compound  space group  system  lab value  method  remark  result
HfCrRuAl (110) surface  No. 216  19.8 Å slab  -  HSE06  doubtful  magnetization M 0.36 μB/atom
Sc2Ir6B  No. 225  -  -  PET-OMat-S (machine-learned potential)  -  polycrystalline shear modulus in the Voigt-Reuss-Hill approximation 129.7 GPa; VRH-averaged elastic modulus E 330.5 GPa; elastic stiffness c11 394.6 GPa; elastic stiffness c12 168.4 GPa; elastic stiffness c44 142.1 GPa; VRH Poisson's ratio 0.274
VTaO4  No. 14  -  -  r2SCAN+D3(BJ)  -  highest spin magnetic moment among all atomic sites 1.649 Bohr magnetons
ScTi2Fe3  P4/mmm  W substituting for Ti, 1 in 8  -  GGA-PBEsol  -  density of states N(E) averaged over approximately E_F ± 0.4 eV 0.530 states/eV per atom
Ag2CuPS4 (100) surface  No. 82  8.3 Å slab  -  GGA-PBEsol  -  E_surf 0.45 J m-2
Ta4SiSe8  F-43m  (001) surface, 5.2 Å film  -  r²SCAN  -  E_surf 0.29 J m-2
EuMgAl3  No. 22  -  -  r²SCAN  -  compression modulus 54 GPa
hafnium germanate  No. 15  Hf-site Ta, 1 in every 4 substituted  -  GGA-PBEsol  doubtful: it relaxed to a cell whose proportions differ from the given one's by over 8%  total magnetic moment per cell 0.999 Bohr magnetons; highest spin magnetic moment among all atomic sites 0.651 Bohr magnetons
Sc2S2Se  Immm  -  -  HSE12s  -  computed band-gap energy 2.24 eV
Hf2ZrMo3N6 (10-10) surface  No. 189  4.4 Å slab  -  GGA-PBEsol  -  work function 3.99 eV
Li2InGaS4  No. 82  Ga-site Pb, 1 in every 4 substituted  -  r²SCAN  -  computed energy gap between occupied and unoccupied states 0.000 eV
Co2Ag2Cu  -  (001) film, about 11 Å thick (on the ordered crystal's own axes), with In for the outermost Ag  -  HSE06  -  work function 4.15 eV
Sn5Ge3Te4  Cm  -  -  rVV10  -  mean separation ⟨d⟩ between tin and its 4 closest neighbors 2.822 Å; mean separation ⟨d⟩ between germanium and its 4 closest neighbors 2.739 Å
Ta2NbAsP2  No. 38  -  -  r2SCAN+D3(BJ)-ATM+SOC  doubtful: it includes the strain energy of another functional's geometry  ΔH_f -0.95 eV/atom
MgCu2SnTe4  No. 121  Sn-site In, 1 in every 4 substituted  -  r2SCAN+rVV10  -  energy of substitution -0.43 eV
Tl2TeCl2Br4  No. 12  Tl-site In, 1 in every 8 substituted  -  SevenNet-l3i5 (machine-learned potential)  -  energy of substitution 0.48 eV
HfSeTe  No. 8  Te-site I (site 4 of 5), 1 in every 10 substituted  -  rVV10  -  energy of substitution -0.57 eV
CoGa2Al6 (10-10) surface  No. 189  17.8 Å slab  -  r2SCAN+rVV10  -  density of states N(E) averaged over approximately E_F ± 0.2 eV 0.304 states/eV per atom
Cu3Au-type VIr3  -  vanadium-site Cd, 1 in every 8 substituted  -  GGA-PBEsol  -  density of states N(E) averaged over approximately E_F ± 0.4 eV 0.652 states/eV per atom
BaO8Cl2  No. 70  O-site F (2-fold site), 1 in every 32 substituted  -  r2SCAN-L  doubtful: it includes the strain energy of another functional's geometry  energy of substitution -0.40 eV
vacancy-ordered double perovskite rubidium hexachlorotitanate(IV)  No. 225  -  density = 2.92 g/cm³ (298 K), a = 9.94 Å (K2PtCl6 type (J1_1))  HSE06  -  volumetric mass density 2.751 g/cm^3; average nearest-neighbor distance ⟨d_NN⟩ 2.618 Å; a-axis lattice constant 10.14 Å; mean Cl NN distance 2.340 Å
Zr4Nb2C3N3  C2/m  neutral C-on-N antisite (site 1 of 2), 36-atom cell  -  r²SCAN  -  mean radial shift ⟨Δr⟩ of the defect's first neighbours (negative if inward) -0.026 Å; maximum atomic displacement in the host lattice 0.082 Å
cubic strontium titanium trioxide  -  O-site Si, 1 in every 24 substituted  undoped SrTiO3 (Pm-3m): band gap = 3.2 eV (298 K)  M05-2X  doubtful  computed largest gap near E_F 2.974 eV
ordered In0.5Ga0.5As (110) surface  No. 122  12.5 Å slab  -  PBEsol+D3(BJ)  -  VBM depth below vacuum 4.91 eV